Crystal; Space group; System; Method; Remark; Result; expt.
titanium boride TiB2; P6/mmm; in the AlB2 structure; RPBE; -; "a 3.048 Å; length of lattice vector c 3.247 Å"; a = 3.028 Å (hexagonal)
Mg-W co-doped wurtzite GaN with 12.5% Mg and 4.17% W on the cation sites; -; zero external stress, random alloy modelled by one Ga40Mg6W2N48 SQS; r2SCAN+rVV10; not checked against measurements; "lattice constant a 3.215 Å; unit-cell dimension along the c axis 5.191 Å"; -
nonpolar layered hexagonal Zn0.67Mg0.33O in which the layers are held flat, lithium substitutes for 8.33% of the cations and 4.17% of the oxygen sites are left empty to compensate; -; zero external stress, random alloy modelled by one Zn28Mg16Li4O46 SQS; PBEsol; not checked against measurements; "lattice constant a 3.457 Å; unit-cell dimension along the c axis 4.331 Å"; -
layered hexagonal (held flat) ZnO with Sn on 4.17% of the cation sites and compensating vacancies on 4.17% of the cation sites; -; stress-free, one quasi-random Zn44Sn2O48 cell; PBEsol; not checked against measurements; "lattice constant a 3.418 Å; unit-cell dimension along the c axis 4.511 Å"; -
In-Y co-doped h-BN-like AlN (8.33% In, 8.33% Y of cation sites), constrained to be planar; -; zero external stress, random alloy modelled by one Al40In4Y4N48 SQS; LDA; not checked against measurements; "lattice constant a 3.366 Å; unit-cell dimension along the c axis 4.285 Å"; -
Zn-Zr co-doped h-BN-like Al0.75Sc0.25N (8.33% Zn, 8.33% Zr of cation sites), constrained to be planar; -; zero external stress, random alloy modelled by one Al28Sc12Zr4Zn4N48 SQS; PBEsol; not checked against measurements; "lattice constant a 3.450 Å; unit-cell dimension along the c axis 4.340 Å"; -
perovskite (SrZrO3)_8 containing 1 substitutional Zn at Sr positions; -; stress-free cell, Pm, pseudocubic setting with a ≤ b ≤ c; LDA; not checked against measurements; "a 4.033 Å; unit-cell dimension b 4.042 Å; length of lattice vector c 4.049 Å; Vf.u. 65.99 Å^3; average cation–anion–cation bond angle between linked octahedra 151.8 degrees; largest deviation of α, β or γ from 90° 1.2 degrees"; -
rock salt AlN with Zn on 8.33% of the cation sites and Sn on 8.33% of the cation sites; -; stress-free, one quasi-random Al40Zn4Sn4N48 cell; LDA; not checked against measurements; lattice constant a 4.092 Å; -
perovskite SrZrO3 with 1 Bi for Sr and 1 K for Sr in 8 formula units; -; lowest arrangement found, stress-free, space group Pm, pseudocubic axes a ≤ b ≤ c; LDA; "not checked against measurements; functionals give different space groups"; "a 4.044 Å; unit-cell dimension b 4.055 Å; length of lattice vector c 4.064 Å; Vf.u. 66.64 Å^3; average cation–anion–cation bond angle between linked octahedra 154.0 degrees; largest deviation of α, β or γ from 90° 0.7 degrees"; -
layered hexagonal (held flat) AlN with Zn on 16.7% of the cation sites and Hf on 16.7% of the cation sites; -; clamped to the wurtzite phase's (0001) plane at -1% biaxial strain, one quasi-random Al32Zn8Hf8N48 cell; r2SCAN+rVV10; not checked against measurements; "lattice constant a 3.181 Å; unit-cell dimension along the c axis 4.680 Å"; -
perovskite BaTiO3; -; (001) film clamped to the lattice of LaNiO3, space group P4mm, pseudocubic axes a ≤ b; r2SCAN+rVV10; not checked against measurements; "a 3.806 Å; unit-cell dimension b 3.806 Å; length of lattice vector c 4.429 Å; Vf.u. 64.15 Å^3; average cation–anion–cation bond angle between linked octahedra 168.0 degrees"; -
beryllium and titanium co-doped AlN, rocksalt phase, at 12.5% and 12.5% of the cation sites, respectively; -; zero external stress, random alloy modelled by one Al36Be6Ti6N48 SQS; PBEsol; not checked against measurements; lattice constant a 4.057 Å; -
Sr-Sn co-doped wurtzite AlN with 25% Sr and 25% Sn on the cation sites; -; zero external stress, random alloy modelled by one Al24Sr12Sn12N48 SQS; r2SCAN; not checked against measurements; "lattice constant a 3.442 Å; unit-cell dimension along the c axis 5.408 Å"; -
Zn-Si co-doped h-BN-like Al0.67Sc0.33N (2.08% Zn, 2.08% Si of cation sites), constrained to be planar; -; zero external stress, random alloy modelled by one Al30Sc16SiZnN48 SQS; LDA; not checked against measurements; "lattice constant a 3.408 Å; unit-cell dimension along the c axis 4.229 Å"; -
Be-substituted wurtzite ZnO (8.33% cation-site substitution); -; (0001) epitaxial film, +3% biaxial strain, alloy modeled by one Zn44Be4O48 SQS; r2SCAN; not checked against measurements; "lattice constant a 3.284 Å; unit-cell dimension along the c axis 4.979 Å"; -
perovskite CaTiO3 with 1 Ga for Ti and 1 Ta for Ti in 8 formula units; -; lowest arrangement found, stress-free, space group P1, pseudocubic axes a ≤ b ≤ c; PBEsol; not checked against measurements; "a 3.807 Å; unit-cell dimension b 3.822 Å; length of lattice vector c 3.825 Å; Vf.u. 55.63 Å^3; average cation–anion–cation bond angle between linked octahedra 153.1 degrees; largest deviation of α, β or γ from 90° 1.2 degrees"; -
rocksalt-structured Zn0.67Mg0.33O with substitutional Ga (8.33% of cation sites) and charge-compensating cation vacancies (4.17% of cation sites); -; zero external stress, random alloy modelled by one Zn26Mg16Ga4O48 SQS; PBEsol; not checked against measurements; lattice constant a 4.238 Å; -